We ran rev-vdW-DF2 on MoCl5* on CH3-precovered Mo(110), 7.1 CH3 nm⁻² (supercell area of 1.12 nm²) (remark: this method missed its lab check on clean surfaces; the layer rearranges into a higher form than its reference, and a lower one may exist) and found that its adsorption energy (negative if bound) is -2.10 eV.
When Pt2Al3 (P-3m1) (0.2 atomic percent excess platinum) is calculated with RPBE + dilute-defect thermodynamics (remark: the same calculation in r2SCAN missed its lab check on diffusion in compounds), the effective activation energy at 300 °C of diffusion by the Al vacancy, formation plus migration (in the basal plane) is 1.64 eV, the effective activation energy at 300 °C of diffusion by the Pt vacancy, formation plus migration (in the basal plane) is 5.11 eV, the effective activation energy at 300 °C of diffusion by the Pt antisite-vacancy pair, formation plus migration (in the basal plane) is 1.60 eV, the effective activation energy at 300 °C of diffusion by the Al interstitial, formation plus migration (in the basal plane) is 3.20 eV and the effective activation energy at 300 °C of diffusion by the Pt interstitial, formation plus migration (in the basal plane) is 1.97 eV.
We ran r²SCAN+rVV10 on Ru(0001) + 4.0 Br/nm² (adsorbed on the bare surface) (0.76 nm² supercell) and found that its mean Bader charge (added Br bonded to 3 Ru, in an fcc hollow) is -0.38 e and its mean Br-Ru bond length (added Br bonded to 3 Ru, in an fcc hollow) is 2.604 Å.
We ran r²SCAN+rVV10//rev-vdW-DF2 on the reaction dmap* → CH3N(CH3)CHCH(CH3)O* + H* on Si-terminated NiSi2(111) (dmap: 1-dimethylamino-2-propoxide) (remark: not checked against measurements) and found that its reaction energy (each species adsorbed separately) is 0.58 eV.
We ran r2SCAN meta-GGA on a V_O defect in the TiN(001)–a-Al2O3–TiN(001) sandwich (site coordinated to 3 Al and 1 Ti, 2.2 Å from the electrode's surface plane at interface 1, 8.6×10¹³ cm⁻²) (remark: one site in one model; includes a wider rearrangement of the stack; not checked against measurements) and found that its formation energy at the electrode's Fermi level (against O2 molecules) is 6.75 eV, its scavenging energy to move this site's O into the electrode (negative if favourable) (on an inner site of the electrode's N, which is pushed towards the interface or into it) is 7.45 eV, its scavenging energy to move this site's O into the electrode (negative if favourable) (in a vacancy of N that the electrode already has) is 2.15 eV and its energy to move this site's O to the nearer interface (negative if favourable) is 1.56 eV.
We ran r2SCAN meta-GGA on an In atom (bonded to 4 O and 1 H; to 5 O without the defect; 1.82 Å from the defect) at an O vacancy holding one H (charge +1; as H on metal; the missing O was bonded to 3 In and 1 Zn; nearest metals Zn at 1.9 Å, In at 2.2 Å, In at 2.3 Å, In at 2.7 Å and Zn at 3.6 Å) in amorphous In-Ga-Zn oxide (In:Ga:Zn = 1:1:2) (remark: not checked against measurements; a learned potential made the glass; includes a lasting rearrangement of the glass; without the cell's charged background, about 0.2 eV higher per unit of positive charge; with the core hole its sign may differ) and found that its initial-state In 1s binding-energy shift (relative to its element's mean in the defect-free film) is 0.46 eV and its initial-state In 1s binding-energy shift (relative to the same atom without the defect) is 0.25 eV.
When Ba-doped tetragonal (P42/nmc) HfO2 with Ba on 3.12% of cation sites and compensating vacancies on 1.56% of O sites (Hf31BaO63 SQS supercell, one configuration, matched to the polar phase's (111) plane at -2% biaxial strain, own lowest-energy orientation) is calculated with DFT-LDA (remark: the same calculation in r2SCAN+rVV10 missed its lab check; the tetragonal cell is distorted, and is tetragonal only on average), the mean static permittivity (at fixed strain) is 26.6, the static permittivity normal to the film (at fixed strain, with its fourfold axis at about 55° to the film's normal) is 27.9, the lowest principal static permittivity (at fixed strain) is 20.5, the middle principal static permittivity (at fixed strain) is 27.8 and the highest principal static permittivity (at fixed strain) is 31.6.
When a C atom (in C4F6, which has no bond to the surface; bonded to 2 F and 2 C; one of 2 alike) of reacted octafluorocyclobutane (split into C4F6 (with no bond to the surface) and 2 × F (on Si)) on unpassivated silicon (100) in the p(2×2) tilted-dimer structure (surface concentration Γ = 0.85 nm⁻²) is calculated with PBEsol ΔSCF on r²SCAN+rVV10 geometries (remark: not checked against measurements; other products may be lower), the core-level C 1s binding-energy shift (relative to C bonded to 2 F and 2 C in gaseous C4F8) is -1.29 eV.
We ran r²SCAN+rVV10 on the reaction Hf* + 4 Cl* + HCOOH(g) → Hf vacancy + HfCl3(HCOO)(g) + HCl(g) at a top Hf atom (originally bonded to 4 O and 3 Cl) on chlorine-terminated m-HfO2(-111) with a Cl surface density of 9.2 nm⁻² (1.31 nm² supercell) (remark: this method missed its lab check on which materials etch; includes the strain of a crowded layer; may include a rearrangement of the surface) and found that its overall reaction energy per atom removed is 1.61 eV.
When a surface Zn atom (bonded to 3 O, and to N of the adsorbate; 1.5 Å below the adsorbate-free surface's top heavy atom) beside intact adsorbed Ti(NMe2)4 on clean amorphous InGaZnO4 surface (surface concentration Γ = 0.86 nm⁻²) is calculated with PBEsol ΔSCF on r²SCAN+rVV10 geometries (remark: its lab check passed, but had no case like this; one small patch, and a learned potential made the glass; its calibration, in a metal, may not carry over; at best metastable, as a reacted form is lower), the core-level Zn 2p3/2 binding energy (from the vacuum level of the adsorbate-free surface, calibrated to one measured line) is 1026.92 eV.
We ran PBE0-D3(BJ)//ωB97X-D3(BJ) on the gas-phase dissociative electron attachment e⁻ + SiF3(OMe) → SiF2(OMe) + F⁻ (remark: not checked against measurements) and found that its thermochemical threshold energy at 0 K is 3.54 eV.
When a Pb_Si center in alpha-quartz SiO2 (charge +1, spin 1/2, about C1 symmetry, nucleus: O with 2 Si at 1.59 to 1.64 Å, 2.49 Å from the atom with the most spin) is calculated with r²SCAN on HSE06 geometries (remark: HSE06, which gave the structure, may spread the hole too far; in a test radical the isotropic part was over 25% off the all-electron value), the isotropic ¹⁷O hyperfine coupling a is -9.47 MHz and the axial ¹⁷O hyperfine coupling b (A∥ = a + 2b) is -17.8 MHz.
When Au on In's site in zinc-blende InP (F-43m) is calculated with HSE06 hybrid DFT (remark: a further charge may be stable), the highest stable charge is 0.00 e and the lowest stable charge is -2 e.
When a Ga atom (bonded to 4 O at 1.83 to 1.91 Å) in a-In–Ga–Zn–O with cation ratio In:Ga:Zn = 3:1:2 (quenched sample no. 5, free of defects) is calculated with r2SCAN meta-GGA (remark: such values missed their lab check; a learned potential made the glass), the quadrupole coupling C_Q of ⁷¹Ga is -13.5 MHz and the field-gradient asymmetry η is 0.67.
We ran r2SCAN meta-GGA on an In atom (bonded to 6 O; to 5 O without the defect; 2.92 Å from the defect) at interstitial H (charge -1; as a hydroxyl; nearest metals Zn at 2.5 Å, In at 2.6 Å, In at 2.8 Å, In at 2.9 Å and In at 2.9 Å) in amorphous In-Zn-O with In:Zn = 5:1 (remark: not checked against measurements; a learned potential made the glass; it may ionize in a larger cell; metals trap two of the electrons, and in HSE06 such forms are almost never as stable as charge +1; includes a lasting rearrangement of the glass; without the cell's charged background, about 0.2 eV higher per unit of positive charge; with the core hole its sign may differ) and found that its initial-state In 1s binding-energy shift (relative to its element's mean in the defect-free film) is 0.21 eV and its initial-state In 1s binding-energy shift (relative to the same atom without the defect) is -0.15 eV.
We ran HISS on host Zn-O bond close to the interface of an amorphous SiO2 film on amorphous InGaZnO4 (0.6 Å into the amorphous SiO2 from interface 1, total charge 0, reaction: among the atoms of Zn-O + NH3, a step that breaks In-O, In-O, Zn-O, Zn-O, Zn-O, Si-N and N-H and forms In-O, Zn-N, Zn-O, Zn-N and O-H) (remark: one path at one site in one model; a more direct path may be much lower; may include a change elsewhere in the stack; not checked against measurements) and found that its energy of the transition state relative to the neutral site alone and NH3 in the gas is 3.63 eV.